## NbCl5 on an initially clean (111) surface of CoSi2, topmost layers Si-Co-Si, coverage 0.91 × 10¹⁴ cm⁻², molecular state
r²SCAN+rVV10 results
remark: partly dissociated, with a bond stretched by over 18%; at best metastable, as a reacted form is lower in r2SCAN+rVV10
shortest bond from adsorbate Nb to surface Co: 2.74 Å
shortest bond from adsorbate Nb to surface Si: 2.75 Å
shortest bond from adsorbate Cl to surface Co: 2.32 Å
shortest bond from adsorbate Cl to surface Si: 2.20 Å
largest change in Nb-Cl bond length on adsorption: 0.592 Å